Relaxed structures from a DFT study of Zn on Hf's site near the interface of amorphous HfO2 on amorphous InGaZnO4

They can include metastable forms and reference structures, such as a clean host or a free molecule. Learned potentials proposed many of the starting structures, and made any amorphous part.

A periodic cell (Ga20Hf39In20O160Zn21), relaxed in r2SCAN:
260
Lattice="11 0 0 0 11 0 0 0 26.3517" pbc="T T T"
O 6.099 8.444 0.076
O 0.24 1.481 0.232
In 1.731 9.272 0.155
O 4.434 5.725 0.406
O 5.148 0.146 0.477
O 3.47 8.27 0.643
O 10.321 5.388 0.709
Ga 0.895 4.32 0.851
Zn 5.195 2.058 0.959
In 8.817 2.56 1.116
O 0.229 7.854 1.126
Zn 6.973 7.466 1.525
O 7.691 9.813 1.519
O 7.224 5.402 1.633
In 9.738 9.49 1.788
In 4.84 9.584 1.768
O 0.746 10.279 1.776
In 1.794 1.117 1.875
O 1.887 5.505 1.972
O 6.799 2.507 2.099
Zn 7.247 0.548 2.167
O 3.659 2.166 2.189
Ga 9.048 5.591 2.176
In 3.717 6.59 2.172
O 1.031 3.08 2.284
O 8.775 7.463 2.274
Ga 0.781 6.875 2.577
O 9.131 1.066 2.817
O 9.228 3.829 2.813
O 5.399 7.779 2.76
O 3.205 10.508 2.766
Zn 6.243 4.196 2.912
Zn 2.918 3.761 2.995
O 2.097 7.935 3.165
O 5.844 10.913 3.44
O 4.539 4.863 3.461
O 10.514 6.046 3.636
Ga 1.678 9.7 3.558
Zn 4.181 0.954 3.692
In 0.12 3.993 3.949
O 10.301 9.304 3.883
O 1.198 0.622 4.072
Zn 8.317 2.472 4.1
O 7.665 6.029 4.542
In 9.115 7.638 4.518
In 10.173 0.341 4.592
O 2.013 4.123 4.722
In 5.812 7.224 4.746
O 3.723 6.859 4.942
Ga 6.822 10.419 4.898
O 6.761 3.294 4.975
O 7.293 8.694 5
O 8.181 0.664 5.345
O 10.166 2.7 5.251
O 3.718 1.749 5.381
O 2.113 9.502 5.43
In 3.707 4.861 5.596
Ga 7.265 4.828 5.88
In 2.011 0.646 6.099
Zn 5.407 2.163 6.074
Ga 3.015 8.051 6.102
O 5.658 5.622 6.337
O 5.938 0.116 6.37
O 9.911 7.541 6.476
O 10.964 10.748 6.498
O 4.76 8.49 6.745
Zn 0.395 8.809 6.795
Ga 10.607 3.086 7.01
Ga 7.713 0.984 7.166
O 8.348 4.892 7.374
O 1.823 7.45 7.353
O 0.066 4.804 7.452
Ga 4.851 10.155 7.514
O 0.984 1.942 7.621
O 3.296 4.527 7.611
Ga 9.744 6.133 7.603
O 6.452 2.297 7.693
Zn 5.557 6.981 7.75
O 3.123 10.758 7.734
O 9.179 2.179 7.816
Zn 1.748 5.638 8.09
O 8.452 10.599 8.119
In 10.399 0.4 8.454
O 7.213 7.26 8.696
O 0.584 9.542 8.842
In 7.781 3.501 8.939
O 5.745 10.436 9.072
Zn 2.011 2.29 9.181
Ga 4.188 4.55 9.295
O 4.519 6.459 9.283
O 10.25 6.705 9.339
In 7.552 9.183 9.287
Ga 2.36 10.013 9.275
Zn 5.482 1.417 9.464
O 3.921 2.686 9.565
O 6.087 4.48 10.031
O 3.637 8.918 9.989
O 2.396 5.419 10.119
Ga 10.887 8.358 10.101
O 2.135 0.483 10.301
O 7.173 1.965 10.267
O 10.1 0.938 10.418
O 9.03 3.985 10.577
In 6.328 6.595 10.578
Ga 3.154 7.158 10.559
O 9.261 9.05 10.624
Ga 9.628 5.71 10.786
O 1.332 2.782 10.954
O 1.394 7.923 11.08
O 6.463 8.767 11.093
Ga 4.913 9.864 11.097
O 5.05 0.692 11.326
In 8.315 0.656 11.356
Zn 0.643 0.61 11.585
In 3.373 1.852 11.591
O 8.181 6.446 11.627
Zn 6.745 3.329 11.714
Ga 1.696 4.434 11.652
O 10.993 5.235 11.914
O 4.538 6.753 11.898
O 3.486 3.931 12.145
In 9.863 3.237 12.446
In 8.579 8.451 12.576
O 0.249 9.935 12.553
O 4.209 9.421 12.763
O 7.924 2.171 12.874
Ga 4.457 5.231 12.901
Ga 1.051 8.324 12.973
O 8.02 10.502 13.007
O 6.184 4.532 13.146
O 10.757 1.55 13.192
O 2.609 1.001 13.319
O 2.005 6.677 13.436
O 10.382 7.487 13.378
Zn 5.499 8.248 13.455
O 1.153 3.91 13.591
Zn 7.755 5.791 13.738
O 7.197 7.617 13.838
O 9.374 4.602 13.986
Zn 10.277 10.707 13.962
Hf 0.21 5.725 14.142
Zn 3.275 10.316 14.148
Hf 1.412 2.117 14.47
Hf 7.397 0.955 14.605
O 4.251 5.502 14.728
O 1.848 8.853 14.718
O 5.632 2.24 15.041
Hf 2.987 7.132 15.257
O 4.7 8.213 15.286
Hf 5.667 4.215 15.392
O 8.947 10.856 15.369
O 0.654 0.305 15.502
O 8.403 2.34 15.703
O 7.33 5.201 15.701
O 6.072 10.822 15.704
O 2.863 2.602 15.841
O 1.641 5.66 15.822
O 0.055 2.772 15.913
O 10.188 6.005 15.922
O 3.333 10.721 16.05
Hf 9.199 4.243 16.202
Hf 4.515 1.248 16.519
Hf 9.973 1.139 16.552
Hf 5.838 9.019 16.746
Hf 1.319 9.74 16.711
O 7.53 8.066 16.863
O 2.417 7.862 17.12
O 10.823 8.255 17.097
O 5.355 4.227 17.315
Hf 1.772 3.336 17.49
Hf 0.617 6.41 17.452
O 10.906 4.325 17.625
O 10.489 10.6 17.81
O 5.105 7.378 17.869
O 5.843 1.447 18.024
O 8.32 4.581 17.956
Hf 6.753 6.072 18.101
Hf 9.045 8.755 18.079
O 9.342 1.994 18.276
O 3.455 2.242 18.264
O 2.245 10.284 18.35
O 2.133 5.108 18.549
O 5.121 9.899 18.497
O 7.98 10.408 18.539
O 1.01 2.007 18.708
Hf 3.55 8.494 18.998
Hf 5.212 3.183 19.137
O 8.13 7.156 19.114
Hf 9.877 3.789 19.307
O 10.615 6.06 19.298
Hf 9.685 0.45 19.614
Hf 6.324 0.221 19.74
Hf 2.535 0.837 19.72
O 5.85 5.257 19.662
O 1.679 7.73 19.656
O 9.993 8.788 19.906
O 6.845 2.477 20.142
O 4.553 1.272 20.374
Hf 1.416 5.733 20.384
O 8.649 4.789 20.507
O 0.508 0.137 20.604
O 4.3 7.584 20.619
O 3.041 9.919 20.584
O 9.706 2.206 20.744
O 4.16 3.809 20.774
O 0.43 4.025 20.802
Hf 9.284 6.726 20.835
O 8.14 0.156 20.893
Hf 0.765 9.088 21.033
O 6.011 9.917 21.408
O 2.232 1.961 21.478
Hf 4.701 5.71 21.55
Hf 7.555 3.534 21.687
O 0.196 6.959 21.73
O 7.877 7.784 21.788
Hf 0.324 2.232 21.966
O 2.61 5.923 21.962
Hf 4.223 9.215 22.209
Hf 4.166 2.321 22.299
O 6.528 5.173 22.257
O 10.09 9.419 22.389
Hf 8.014 9.749 22.36
O 2.109 8.67 22.549
O 4.057 0.226 22.832
O 8.975 5.617 22.812
O 6.218 2.377 22.858
O 5.127 7.377 23.046
O 8.8 2.907 23.173
O 4.178 4.261 23.199
Hf 1.564 6.96 23.434
Hf 7.263 6.727 23.507
O 0.502 0.834 23.582
O 0.404 3.404 23.649
O 8.553 0.1 23.937
O 7.342 8.734 24.082
Zn 10.479 10.219 24.104
O 3.337 2.124 24.336
Hf 9.671 4.508 24.272
Hf 7.489 1.83 24.437
O 0.138 5.957 24.547
O 4.009 9.236 24.46
O 6.174 0.258 24.567
O 3.001 6.331 24.68
O 0.706 8.468 24.844
Hf 4.186 0.186 24.853
Hf 1.378 2.009 24.942
O 5.935 5.868 24.851
Hf 3.955 4.368 25.157
O 8.552 6.348 25.176
Hf 4.628 7.419 25.283
O 8.266 3.59 25.57
Hf 7.431 10.001 25.74
O 5.511 3.171 25.778
Hf 10.222 7.26 25.804
O 9.409 9.223 25.916
O 2.357 0.278 25.977
O 2.147 3.745 25.978
Zn 6.752 4.763 26.21
O 7.969 1.011 26.329
O 10.666 2.828 26.348

A periodic cell (Ga20Hf39In20O160Zn21, charge +1, net moment 1 μB), relaxed in r2SCAN:
260
Lattice="11 0 0 0 11 0 0 0 26.3517" pbc="T T T"
O 0.097 1.115 0.127
O 6.122 8.374 0.189
In 1.775 9.307 0.186
O 5.426 0.07 0.266
O 4.468 5.717 0.43
Ga 0.888 4.437 0.72
O 3.516 8.284 0.651
In 9.39 2.364 0.91
O 10.376 5.657 0.9
Zn 5.209 1.999 0.972
O 0.23 7.983 1.156
O 7.697 9.979 1.54
Zn 6.968 7.475 1.708
In 1.748 1.107 1.752
O 7.231 5.463 1.777
In 4.916 9.621 1.758
O 1.9 5.5 1.943
In 9.746 9.54 1.885
O 0.819 10.248 1.889
O 6.808 2.481 1.97
O 3.641 2.14 2.096
O 0.939 3.055 2.076
In 3.722 6.607 2.218
Zn 7.337 0.675 2.291
Ga 9.058 5.615 2.294
O 8.775 7.542 2.357
Ga 0.743 6.864 2.529
O 9.275 1.048 2.735
O 9.293 3.774 2.69
O 3.286 10.518 2.703
Zn 2.925 3.774 2.847
O 5.375 7.823 2.837
Zn 6.256 4.108 2.885
O 2.093 7.894 3.164
O 4.556 4.813 3.422
O 5.859 10.961 3.428
Ga 1.789 9.701 3.538
Zn 4.149 0.989 3.675
O 10.52 6.039 3.678
In 0.159 3.954 3.845
Zn 8.419 2.517 4.012
O 10.267 9.34 3.956
O 1.278 0.657 4.081
In 10.255 0.362 4.623
O 2.045 4.045 4.597
O 7.712 6.036 4.574
In 9.131 7.665 4.585
In 5.821 7.205 4.798
O 6.835 3.277 4.91
O 3.729 6.789 4.942
Ga 6.839 10.416 4.875
O 7.286 8.692 5.017
O 10.205 2.697 5.208
O 8.218 0.664 5.289
O 3.773 1.803 5.371
O 2.24 9.529 5.384
In 3.716 4.768 5.544
Ga 7.298 4.799 5.87
Zn 5.482 2.149 6.037
In 2.075 0.654 6.098
Ga 3.028 8.022 6.065
O 5.673 5.559 6.329
O 5.97 0.101 6.357
O 9.907 7.554 6.537
O 0.036 10.73 6.519
O 4.78 8.447 6.729
Zn 0.402 8.801 6.837
Ga 10.64 3.084 6.975
Ga 7.76 0.967 7.129
O 1.832 7.459 7.33
O 0.085 4.801 7.432
O 8.362 4.869 7.382
Ga 4.881 10.121 7.491
O 1.016 1.95 7.6
O 3.301 4.519 7.581
Ga 9.753 6.112 7.617
O 6.499 2.28 7.67
Zn 5.563 6.928 7.742
O 3.162 10.75 7.736
O 9.22 2.165 7.79
Zn 1.768 5.639 8.058
O 8.485 10.583 8.096
In 10.426 0.397 8.459
O 7.209 7.249 8.698
In 7.803 3.47 8.934
O 0.599 9.525 8.863
O 5.761 10.411 9.058
Zn 2.012 2.285 9.181
Ga 4.194 4.528 9.27
O 4.518 6.434 9.281
In 7.567 9.175 9.273
Ga 2.379 10.006 9.267
O 10.252 6.68 9.358
Zn 5.49 1.393 9.452
O 3.929 2.672 9.558
O 6.097 4.463 10.026
O 3.64 8.896 9.991
O 2.389 5.407 10.11
Ga 10.891 8.337 10.109
O 2.128 0.469 10.3
O 7.177 1.942 10.269
O 10.101 0.922 10.424
O 9.009 3.968 10.605
In 6.327 6.583 10.568
Ga 3.149 7.14 10.557
O 9.264 9.033 10.629
Ga 9.618 5.694 10.801
O 1.327 2.765 10.956
O 1.391 7.903 11.103
O 6.478 8.764 11.103
Ga 4.914 9.844 11.095
O 5.041 0.672 11.314
In 8.317 0.645 11.372
Zn 0.637 0.573 11.592
In 3.367 1.835 11.588
Ga 1.688 4.421 11.638
O 8.168 6.429 11.643
Zn 6.76 3.332 11.704
O 10.985 5.214 11.927
O 4.538 6.738 11.901
O 3.468 3.913 12.155
In 9.862 3.229 12.461
In 8.563 8.438 12.572
O 0.242 9.928 12.599
O 4.198 9.403 12.761
O 7.91 2.163 12.898
Ga 4.457 5.207 12.893
Ga 1.028 8.305 12.984
O 8.093 10.503 13.051
O 10.73 1.528 13.206
O 6.185 4.521 13.158
O 2.593 0.986 13.322
O 10.365 7.46 13.385
Zn 5.48 8.214 13.439
O 1.987 6.654 13.461
O 1.124 3.883 13.605
Zn 7.75 5.794 13.733
O 7.186 7.622 13.859
O 9.359 4.591 14.01
Zn 10.203 10.701 13.973
Zn 3.249 10.292 14.134
Hf 0.201 5.702 14.152
Hf 1.374 2.085 14.467
Hf 7.405 0.981 14.639
O 4.241 5.484 14.722
O 1.827 8.825 14.739
O 5.627 2.25 15.054
Hf 2.973 7.093 15.263
O 4.688 8.185 15.289
Hf 5.669 4.226 15.394
O 8.928 10.886 15.444
O 0.612 0.294 15.554
O 7.324 5.223 15.72
O 6.048 10.824 15.692
O 8.396 2.358 15.768
O 2.837 2.592 15.824
O 1.634 5.617 15.864
O 10.191 6.011 15.942
O 0.052 2.777 15.951
O 3.298 10.707 16.041
Hf 9.175 4.265 16.219
Hf 4.465 1.248 16.482
Hf 9.965 1.144 16.643
Hf 5.833 9.024 16.707
Hf 1.29 9.71 16.693
O 7.534 8.085 16.909
O 2.409 7.837 17.121
O 10.799 8.25 17.172
O 5.336 4.271 17.322
Hf 1.72 3.341 17.452
Hf 0.597 6.397 17.484
O 10.847 4.326 17.679
O 5.098 7.39 17.881
O 10.393 10.581 17.9
O 5.79 1.471 17.994
O 8.286 4.598 17.99
Hf 6.745 6.077 18.132
Hf 9.022 8.761 18.148
O 3.409 2.267 18.237
O 9.286 1.962 18.383
O 5.049 9.92 18.436
O 2.184 10.24 18.353
O 0.974 1.946 18.622
O 2.087 5.099 18.573
O 7.905 10.392 18.616
Hf 3.571 8.459 18.946
Hf 5.142 3.221 19.118
O 8.101 7.173 19.181
Hf 9.802 3.776 19.347
O 10.574 6.094 19.364
O 1.673 7.687 19.593
Hf 6.218 0.267 19.668
Hf 9.555 0.4 19.724
Hf 2.473 0.854 19.651
O 5.814 5.266 19.682
O 6.772 2.478 20.104
O 9.952 8.875 20.058
O 4.469 1.282 20.33
Hf 1.365 5.679 20.405
O 8.614 4.79 20.577
O 4.223 7.569 20.625
O 2.918 9.889 20.574
O 0.402 0.119 20.668
O 4.065 3.844 20.749
O 0.399 3.966 20.739
O 9.57 2.197 20.868
Hf 9.238 6.753 20.909
Hf 0.911 9.04 20.885
O 7.943 0.137 20.991
O 5.754 9.884 21.287
O 2.175 1.929 21.404
Hf 4.66 5.711 21.567
Hf 7.5 3.482 21.673
O 0.165 7.1 21.748
O 7.776 7.866 21.826
Hf 0.292 2.158 21.972
O 2.545 5.947 21.983
Hf 4.041 9.176 22.247
Hf 4.042 2.349 22.268
O 6.514 5.166 22.262
Hf 7.403 9.773 22.406
O 2.032 8.694 22.579
O 9.647 9.7 22.616
O 4.025 0.207 22.805
O 6.082 2.396 22.8
O 8.996 5.753 22.853
O 5.108 7.409 23.057
O 4.143 4.292 23.186
O 8.58 2.953 23.327
O 9.156 10.617 23.444
O 0.37 3.47 23.503
Hf 7.27 6.688 23.52
Hf 1.504 6.957 23.511
O 0.399 0.922 23.652
O 6.445 0.141 24.231
O 3.192 2.109 24.223
O 7.317 8.678 24.207
Hf 9.668 4.454 24.372
O 4.047 9.287 24.491
Hf 7.132 2.138 24.592
O 0.094 5.96 24.6
O 3.025 6.346 24.686
Hf 4.199 0.275 24.796
O 5.912 5.808 24.855
O 0.785 8.363 24.948
Hf 1.219 2.159 25.002
Zn 10.214 10.982 25.15
Hf 4.022 4.399 25.155
O 8.514 6.3 25.27
Hf 4.624 7.436 25.318
O 5.443 2.842 25.562
O 8.167 3.611 25.732
O 8.337 0.918 25.833
Hf 7.308 9.969 25.82
O 10.719 3.466 25.919
Hf 10.222 7.304 25.87
O 2.518 0.295 26.026
O 2.28 3.784 25.987
O 9.374 9.292 25.981
Zn 7.033 5.11 26.27

A periodic cell (Ga20Hf39In20O160Zn21, charge -1, net moment 1 μB), relaxed in r2SCAN:
260
Lattice="11 0 0 0 11 0 0 0 26.3517" pbc="T T T"
O 8.054 1.04 0.052
O 6.098 8.522 0.074
O 0.197 1.236 0.326
In 1.71 9.28 0.304
O 4.451 5.747 0.41
O 4.839 0.32 0.46
O 3.512 8.317 0.632
Ga 0.899 4.42 0.738
O 10.363 5.632 0.919
Zn 5.069 2.203 1.014
In 9.513 2.368 0.957
O 0.256 7.929 1.159
O 7.627 9.866 1.535
Zn 6.974 7.554 1.56
O 7.182 5.505 1.657
In 4.924 9.645 1.756
In 1.619 1.16 1.924
O 1.904 5.515 1.932
In 9.703 9.515 1.888
Zn 7.294 0.706 2
O 0.762 10.226 1.978
O 3.489 2.204 2.19
O 0.821 3.149 2.185
Ga 8.991 5.61 2.245
In 3.694 6.658 2.154
O 6.558 2.503 2.283
O 8.745 7.514 2.363
Ga 0.724 6.835 2.561
O 9.176 3.794 2.71
O 9.185 1.067 2.77
Zn 6.158 4.292 2.826
O 5.381 7.813 2.776
O 3.252 10.505 2.762
Zn 2.824 3.849 2.93
O 2.073 7.886 3.178
O 5.853 10.962 3.363
O 4.482 4.919 3.454
Ga 1.762 9.686 3.574
Zn 4.175 1.013 3.652
O 10.477 6.059 3.702
Zn 8.109 2.493 3.839
In 0.033 3.996 3.93
O 10.159 9.37 3.986
O 1.211 0.684 4.109
In 10.164 0.425 4.616
O 7.646 6.024 4.556
In 9.06 7.671 4.574
O 1.956 4.147 4.673
In 5.771 7.207 4.749
Ga 6.803 10.438 4.825
O 6.767 3.276 5.044
O 3.692 6.855 4.999
O 7.214 8.7 5.037
O 8.15 0.681 5.298
O 10.178 2.693 5.265
O 3.718 1.797 5.369
O 2.11 9.513 5.441
In 3.666 4.833 5.575
Ga 7.253 4.82 5.893
In 2.014 0.692 6.102
Zn 5.418 2.171 6.056
Ga 2.99 8.056 6.143
O 5.919 0.122 6.326
O 5.634 5.605 6.345
O 9.872 7.572 6.527
O 10.971 10.782 6.519
O 4.725 8.495 6.786
Zn 0.359 8.843 6.788
Ga 10.607 3.103 7.003
Ga 7.711 0.994 7.114
O 8.326 4.908 7.4
O 1.783 7.482 7.391
O 0.046 4.82 7.479
Ga 4.851 10.178 7.49
O 0.982 1.971 7.639
O 3.266 4.537 7.609
Ga 9.721 6.145 7.626
O 6.437 2.267 7.719
Zn 5.548 6.979 7.738
O 3.123 10.788 7.734
O 9.172 2.191 7.81
Zn 1.73 5.656 8.089
O 8.441 10.622 8.111
In 10.387 0.426 8.459
O 7.204 7.269 8.691
In 7.775 3.489 8.935
O 0.573 9.568 8.864
O 5.733 10.433 9.063
Zn 2.007 2.311 9.192
Ga 4.18 4.557 9.282
O 4.508 6.464 9.282
In 7.542 9.195 9.266
Ga 2.356 10.029 9.264
O 10.235 6.713 9.364
Zn 5.486 1.419 9.452
O 3.917 2.697 9.572
O 6.083 4.487 10.024
O 3.617 8.923 9.998
O 2.394 5.419 10.133
Ga 10.878 8.37 10.104
O 2.137 0.491 10.308
O 7.167 1.97 10.288
O 10.093 0.955 10.43
O 9.002 3.986 10.601
In 6.326 6.598 10.565
Ga 3.147 7.16 10.558
O 9.246 9.065 10.624
Ga 9.619 5.707 10.801
O 1.325 2.789 10.97
O 1.38 7.911 11.085
O 6.459 8.768 11.087
Ga 4.907 9.863 11.086
O 5.048 0.688 11.317
In 8.306 0.647 11.36
Zn 0.642 0.601 11.581
In 3.377 1.852 11.589
O 8.171 6.45 11.636
Zn 6.776 3.34 11.715
Ga 1.699 4.44 11.665
O 10.986 5.226 11.924
O 4.54 6.75 11.902
O 3.483 3.923 12.168
In 9.878 3.225 12.445
O 0.245 9.923 12.548
In 8.57 8.449 12.573
O 4.213 9.419 12.759
O 7.941 2.162 12.889
Ga 4.474 5.221 12.897
Ga 1.045 8.309 12.97
O 8.011 10.494 13.013
O 10.769 1.537 13.197
O 6.198 4.526 13.15
O 2.619 0.994 13.319
O 1.999 6.66 13.431
O 10.375 7.48 13.389
Zn 5.499 8.239 13.445
O 1.146 3.902 13.6
Zn 7.761 5.789 13.752
O 7.198 7.617 13.851
O 9.374 4.588 13.995
Zn 10.292 10.699 13.967
Zn 3.282 10.308 14.148
Hf 0.204 5.715 14.151
Hf 1.421 2.107 14.47
Hf 7.414 0.943 14.609
O 4.26 5.487 14.727
O 1.852 8.839 14.71
O 5.648 2.226 15.038
Hf 2.991 7.112 15.245
O 4.704 8.199 15.283
Hf 5.671 4.2 15.4
O 8.964 10.845 15.37
O 0.668 0.29 15.503
O 8.416 2.321 15.723
O 7.335 5.183 15.714
O 6.087 10.8 15.698
O 2.875 2.594 15.836
O 1.64 5.647 15.818
O 0.065 2.756 15.917
O 10.191 5.984 15.938
O 3.342 10.715 16.048
Hf 9.208 4.222 16.213
Hf 4.534 1.234 16.515
Hf 9.991 1.119 16.567
Hf 5.862 8.993 16.734
Hf 1.323 9.712 16.703
O 7.545 8.022 16.872
O 2.434 7.835 17.102
O 10.838 8.224 17.108
O 5.359 4.185 17.319
Hf 1.779 3.304 17.488
Hf 0.632 6.38 17.469
O 10.91 4.294 17.642
O 10.502 10.567 17.801
O 5.121 7.344 17.856
O 5.862 1.417 18.017
O 8.325 4.549 17.969
Hf 6.778 6.045 18.117
Hf 9.054 8.716 18.093
O 9.355 1.952 18.301
O 3.473 2.219 18.255
O 2.258 10.219 18.344
O 2.147 5.084 18.538
O 5.133 9.862 18.482
O 7.989 10.37 18.528
O 1.033 1.932 18.659
Hf 3.583 8.446 18.967
Hf 5.225 3.143 19.15
O 8.146 7.12 19.138
Hf 9.874 3.748 19.327
O 10.617 6.037 19.316
Hf 9.711 0.397 19.628
O 1.697 7.676 19.604
Hf 6.343 0.191 19.745
Hf 2.568 0.791 19.694
O 5.866 5.223 19.668
O 10.007 8.821 19.908
O 6.849 2.411 20.159
O 4.566 1.229 20.35
Hf 1.433 5.692 20.385
O 8.652 4.718 20.549
O 0.549 0.095 20.582
O 4.309 7.545 20.605
O 3.045 9.852 20.573
O 0.475 3.97 20.726
O 9.714 2.164 20.783
O 4.173 3.779 20.782
O 8.158 0.115 20.885
Hf 9.291 6.661 20.893
Hf 0.817 9.037 20.942
O 2.271 1.914 21.419
O 6.027 9.887 21.405
Hf 4.734 5.678 21.57
Hf 7.556 3.444 21.727
O 0.229 6.956 21.707
O 7.904 7.784 21.791
Hf 0.384 2.189 21.946
O 2.626 5.927 21.962
Hf 4.277 9.172 22.182
Hf 4.139 2.307 22.326
O 6.565 5.114 22.273
O 10.125 9.468 22.414
Hf 8.09 9.758 22.4
O 2.023 8.723 22.589
O 4.102 0.2 22.794
O 9.043 5.673 22.814
O 6.169 2.328 22.905
O 5.171 7.335 23.011
O 4.191 4.256 23.205
O 8.71 2.908 23.289
O 0.435 3.41 23.516
Hf 7.328 6.685 23.501
Hf 1.574 6.938 23.451
O 0.505 0.863 23.573
O 8.16 0.149 23.939
Zn 0.24 10.016 23.865
O 7.403 8.679 24.108
O 3.243 2.092 24.298
Hf 9.719 4.433 24.34
O 4.036 9.192 24.37
Hf 7.328 1.979 24.631
O 0.167 5.975 24.577
O 3.037 6.33 24.67
Hf 3.987 0.169 24.799
O 5.967 5.877 24.864
O 0.764 8.449 24.902
O 6.021 0.295 25
Hf 1.198 2.063 25.082
Hf 4.006 4.382 25.173
O 8.572 6.265 25.219
Hf 4.662 7.435 25.276
O 5.581 3.139 25.741
O 8.269 3.571 25.665
Hf 7.57 9.962 25.721
O 2.228 0.133 25.799
O 10.769 3.49 25.898
Hf 10.221 7.238 25.867
O 2.305 3.697 26.058
O 9.394 9.125 26.056
Zn 6.883 4.836 26.222
